First-principles data

Task: estimate the PBE+SOC result for In5Sn in R32 (-2% biaxial strain in the (0001) plane) (remark: doubtful: the k-mesh, or the interpolation on it, may be too coarse).
Answer: electronic DOS in a window of about ±0.2 eV centered on the Fermi energy 0.548 states/eV per atom

Q: What does DFT-PBEsol give for Pt$_2$GeSi in Pmc2$_1$ (ε$_{biax}$ = -2% in the (001) plane) (remark: doubtful: the k-mesh, or the interpolation on it, may be too coarse)?
A: The electronic DOS in a window of about ±0.2 eV centered on the Fermi energy is 0.249 states/eV per atom.

Q: What does WC give for TaSSe in P$\bar{6}$m2?
A: The electronic DOS in a window of about ±0.2 eV centered on the Fermi energy is 0.790 states/eV per atom.

Task: estimate the DFT-r2SCAN result for Hf2Ti3N5 in C2/m (+0.75% uniaxial strain along [001]).
Answer: electronic DOS in a window of about ±0.2 eV centered on the Fermi energy 0.379 states/eV per atom, strain energy 0.642 meV atom⁻¹ and tension-positive uniaxial stress 2.801 GPa

Q: What does DFT-r2SCAN give for HfZr$_2$Se$_6$ (hafnium zirconium selenide) in P$\bar{3}$m1 (pressurized to 2 GPa) (remark: doubtful)?
A: The electronic DOS in a window of about ±0.2 eV centered on the Fermi energy is 0.245 states/eV per atom.

Task: estimate the DFT-PBEsol result for MoW$_3$ intermetallic in Ama2 (remark: doubtful).
Answer: electronic DOS in a window of about ±0.2 eV centered on the Fermi energy 0.430 states/eV per atom

Q: What does DFT-PBE give for LiPt$_2$ intermetallic in Fd$\bar{3}$m (remark: doubtful)?
A: The electronic DOS in a window of about ±0.2 eV centered on the Fermi energy is 0.398 states/eV per atom.

Q: What does MS2 give for MnP-type NiSi in Pnma (+0.5% [010] uniaxial strain)?
A: The electronic DOS in a window of about ±0.2 eV centered on the Fermi energy is 0.243 states/eV per atom.

Q: What does DFT-PBE give for Ti3Zr3C4 in P3m1?
A: The electronic DOS in a window of about ±0.2 eV centered on the Fermi energy is 0.263 states/eV per atom.

Task: estimate the DFT-r2SCAN result for MgAu$_2$Al intermetallic in P6$_3$/mmc (-3% [0001] uniaxial strain) (remark: doubtful: the k-mesh, or the interpolation on it, may be too coarse).
Answer: electronic DOS in a window of about ±0.2 eV centered on the Fermi energy 0.207 states/eV per atom

Q: What does DFT-PBE give for HfZr3C4 in P4/mmm (+1% biaxial strain in the (001) plane)?
A: The electronic DOS in a window of about ±0.2 eV centered on the Fermi energy is 0.147 states/eV per atom.

Task: estimate the DFT-PBEsol result for CoNiCu2 in Imm2 (-1.5% uniaxial strain along [001]).
Answer: electronic DOS in a window of about ±0.2 eV centered on the Fermi energy 1.054 states/eV per atom, Fermi-surface average of v$_F$ 2.491 10⁵ m/s, near-E$_F$ spin polarization -66.67 %, largest single-site spin moment (m$_{max}$) 1.580 μ_B, strain energy 1.973 meV atom⁻¹ and tension-positive uniaxial stress -3.705 GPa

Task: estimate the DFT-r2SCAN result for FePd$_3$ intermetallic in P4/mmm (remark: not the ground state).
Answer: electronic DOS in a window of about ±0.2 eV centered on the Fermi energy 0.660 states/eV per atom, Fermi-surface average of v$_F$ 5.317 10⁵ m/s, near-E$_F$ spin polarization -51.21 % and largest single-site spin moment (m$_{max}$) 3.319 μ_B
When FePd3 (AuCu3 type, Pm-3m) is measured, the ordered moment is 2.73 μB (for Fe, literature value, atomic order possibly incomplete).

Q: What does DFT-PBE give for MnHg2Ga2 in Fmmm (-1.2% biaxial strain in the (001) plane) (remark: not the ground state)?
A: The electronic DOS in a window of about ±0.2 eV centered on the Fermi energy is 0.467 states/eV per atom, the near-E$_F$ spin polarization is -67.21 % and the largest single-site spin moment (m$_{max}$) is 1.567 μ_B.

Q: What does DFT-PBEsol give for Pd$_3$AuCu$_4$ intermetallic in Pmm2 ([001] axis strained by -3%, remaining dimensions unchanged) (remark: doubtful: the k-mesh, or the interpolation on it, may be too coarse)?
A: The electronic DOS in a window of about ±0.2 eV centered on the Fermi energy is 0.409 states/eV per atom.

Task: estimate the r²SCAN+rVV10 result for HfWNbN$_3$ (hafnium tungsten niobium nitride) in Imm2 (pressurized to 16 GPa).
Answer: electronic DOS in a window of about ±0.2 eV centered on the Fermi energy 0.342 states/eV per atom